Computed values

[rev-vdW-DF2] α-cristobalite SiO2(101) slab bearing 4.9 single silanols (≡Si-OH) per square nanometer of surface, band of the bend of OH bonded to Hf and Ta (mixed with the Ta-O stretch of OH bonded to Ta; bend of OH bonded to Ta; the higher in wavenumber of 2 such; 2 modes per cell) at the reacting site after the step Ta-O-H* + HfCl4 → Ta-O-HfCl3* + HCl (earlier: TaCl5 binds at O-H and loses Cl as HCl, then H2O replaces the grafted group's Cl with OH, releasing HCl (four times)), in-plane cell area of 1.6 nm² (remark: not checked against measurements; the product may have lower forms): out-of-plane IR intensity per cell = 28 km/mol